Calculated properties

Compound & System & Method & Remark & out-of-plane IR intensity per cell [km/mol] \\
\hline
Si(100)-(2×1), with one H on each dimer atom & band of the bend of SiH bonded to three Si (4 modes per cell) at the reacting site before the step Si-H* + HfCp(NMe2)3 → Si-Hf(C5H5)(NMe2)2* + HNMe2, 1.2 nm² cell & r2SCAN+rVV10 & not checked against measurements & 0.5 \\